3C-SiC in F-43m, #216, lithium substitutional on carbon, q = +1, spin moment 2 μB, Li relaxed off-site into an interstitial-vacancy-like configuration, defect density 1e20 cm⁻³, without phonon-carrier scattering by r2SCAN + T-matrix and Boltzmann transport (remark: this method missed its lab check on dopants that give free carriers; the defect's scattering is probably a little low; leaves out scattering by the defect's spin or reorientation; may not be converged in the phonon mesh; rough, as a distortion around the defect is nearly unstable) -> κL (300 K, defect IFC perturbation only) 105 W/(m·K)
monoclinic Ga2O3, niobium substitutional on gallium, on the octahedral Ga site, q = +1, 1 unpaired e⁻, free-carrier scattering neglected, Nd = 1×10²⁰ cm⁻³, averaged over directions by HSE06 (partly with r2SCAN force constants) + T-matrix and Boltzmann transport (remark: the same calculation in r2SCAN missed its lab check on dopants that give free carriers; the defect's scattering is probably a little low; leaves out scattering by the defect's spin or reorientation) -> κL (300 K, defect IFC perturbation only) 15.3 W/(m·K)
ZnInGaO4 in R3m, #160, tungsten substitutional on indium, ordered model, q = +2, 1 unpaired electron(s), no phonon–free-carrier scattering, direction-averaged by r2SCAN + T-matrix and Boltzmann transport (remark: this method missed its lab check on dopants that give free carriers; the defect's scattering is probably a little low; leaves out scattering by the defect's spin or reorientation; the change in the bonds probably reaches beyond the atoms calculated; the real, disordered material conducts heat much less well) -> lattice thermal conductivity κL (300 K, 1e17 defects/cm³) 24.0 W/(m·K), 300 K lattice thermal conductivity at a defect density of 1E18 cm-3 23.8 W/(m·K), 300 K lattice thermal conductivity at a defect density of 1E19 cm-3 22.8 W/(m·K), κL at 300 K with 1 × 10²⁰ defects/cm³ 17.9 W/(m·K), phonon thermal conductivity at 300 K and a defect density of 1 × 10²¹ cm⁻³ 9.65 W/(m·K)